Calculated properties

Task: estimate the GGA-PBE result for IrPt4Al7 (space group P2/m) (at 4 GPa).
Answer: cell volume per atom 16.9 Å³ per atom

Q: What does PET-OMAD-S (machine-learned potential) give for Rb4TiSe4 (space group P-43m, no. 215)?
A: The cell volume per atom is 35.4 Å³ per atom.